Formula & Method & z(Nb) − z(top atoms of clean surface) [Å] & Deviation of the niobium atom from the regular lattice position [Å] & r(Nb–nearest Mo) [Å] & Partial charge on Nb from Bader analysis [e] & Maximum atomic displacement d_max in the host [Å] \\
\hline
Nb in place of one Mo atom 2.3 Å below the stepped Mo(321) surface & rev-vdW-DF2 & -2.32 & 0.00 & 2.59 & 0.65 & 0.09 \\